Simulation summary

Within r²SCAN+rVV10, Bi2Br2CaS3 (R-3m, rhombohedral) is found to have a density of 5.24 g/cm³, an energy above competing phases of 28 meV/atom and a cohesive energy of 3.55 eV/atom. Li3Ru (Cmcm, orthorhombic) was studied in r2SCAN meta-GGA (remark: the magnetic order is undecided), where its net moment equals 0.34 μB/atom. Within r2SCAN meta-GGA, CuO6Sr2Ta (I4/m, tetragonal) is found to have a volume of 12.5 Å³/atom. Within DFT (PBEsol), BaFe2O8Si2 (P-3, trigonal) is found to have a net moment of 0.00 μB/atom.